r²SCAN predicts that InGaN2 (I-42d) has a volume of 13 Å³ per atom. r²SCAN gives FeGe3O7(OH) (Pm) a volume of 9 Å³ per atom. r²SCAN+U+rVV10 gives CrAsO4 (Cmmm) a volume of 9 Å³ per atom. GGA-PBE gives HfIrGe (F-43m) a volume of 20 Å³ per atom. r²SCAN gives SrMn2NiP2 (P-3m1) a volume of 17 Å³ per atom. r²SCAN gives Co7Ga (Fm-3m) a volume of 11 Å³ per atom. r²SCAN gives ScAl2 (I41/amd) a volume of 18 Å³ per atom. r²SCAN+rVV10 predicts that VNBr2 (Cmc21) (NSP calculation) has a volume of 28 Å³ per atom. r²SCAN predicts that ScZrP (Pnma) has a volume of 19 Å³ per atom. r²SCAN+rVV10 gives LaBeSiSb (P4/nmm) a volume of 22 Å³ per atom. r²SCAN+rVV10 predicts that CsMgAs (P4/nmm) has a volume of 30 Å³ per atom. HSE gives LiCuB2Se4 (Pc) a volume of 17 Å³ per atom.